Computed values

- amorphous InGaZn₄O₇ with an amorphous HfO₂ overlayer, O atom (bonded to 1 Ga at 1.84 Å and 3 Zn at 2.01 to 2.13 Å; 3.0 Å from the defect's centre; 4.0 Å into the amorphous InGaZn4O7 from the interface) at an O vacancy with added 2 F (charge 0; 1.3 Å into the amorphous InGaZn4O7 from the interface) in a stack: HSE06 ΔSCF (remark: atoms' shifts narrowly missed their lab check; one small model of the interface) ΔEB(O 1s) referenced to the average line position inside the a-InGaZn₄O₇ layer without the defect -0.12 eV
- gas-phase conversion of Zn(C₂H₅)(NH₂) to Zn(NH₂)₂ via protonolysis by NH₃ with release of C₂H₆: ωB97M-V//ωB97X-D3(BJ) Eckart tunnelling correction κ for the highest-energy TS at 100 °C 10, Eckart tunnelling correction κ for the highest-energy TS at 200 °C 3.4, Eckart tunnelling correction κ for the highest-energy TS at 300 °C 2.2, Eckart tunnelling correction κ for the highest-energy TS at 400 °C 1.7
- 4H-silicon carbide, vanadium incorporated on the silicon sublattice neighboring phosphorus incorporated on the carbon sublattice, ground-state structure at each charge state q: HSE06 (remark: not checked against measurements) lowest eigenvalue of the elastic dipole tensor in charge state +2, with the Fermi level at the VBM (positive for lattice expansion) -0.4 eV, intermediate principal value of the elastic dipole tensor (positive = expansive) for charge state +2, Fermi level at the VBM 25.0 eV, maximum principal elastic dipole, charge +2, EF − E_VBM = 0 (positive for expansion) 25.0 eV
- the transition state of the gas-phase abstraction Co(Me-amd)2 + H → Co(CH3NC(CH3)NCH2)(Me-amd) + H2, triplet path; Me-amd: N,N'-dimethylacetamidinate: ωB97X-D3(BJ) (remark: spin-contaminated) absolute value of the imaginary frequency 835 cm^-1, d(Co–H) of the additional bond between the reactants 1.60 Å, Mayer bond order of the additional Co–H bond between the two reactants 0.58, Σq_Hirshfeld (atoms of reactant 1) 0.02 e, net spin population (α − β) on the first reactant moiety 2.10